Calculated properties

compound & case & theory & remark & surface segregation energy from a substitutional site in bulk CuAl$_2$ to the TiN fracture surface (negative if favorable) [eV] \\
\hline
Ti replacing Al at the coincident-site interface formed by Al-terminated θ-CuAl$_2$(001) and TiN(001) & A = 0.72 nm² per solute, coincidence lattice of 1:4 surface meshes, azimuthal rotation 0°, TiN strained by 0.3% and 0.3% & r²SCAN & not checked against measurements; an idealized interface, with no sites tried inside the TiN & 3.39 \\